Computed values

Task: estimate the RPBE//rev-vdW-DF2 result for the reaction Ru(CH2CHCHCH2)* → Ru(CH2CHCHCH)* + H* on Ru(10-11) (remark: this method puts whole depositions too far uphill).
Answer: reaction energy (each species adsorbed separately) -0.26 eV